DFT results

compound & method & DOS within ~0.4 eV of EF [states/eV per atom] \\
\hline
hexagonal PtSn & HSE06 & 0.316 \\